[r2SCAN+D4] AlInSe2 (Cm) (remark: doubtful: it includes the strain energy of another functional's geometry): energy of mixing ΔE_mix (reference states: InSe and AlSe, both in space group R3m) = -21.63 meV/atom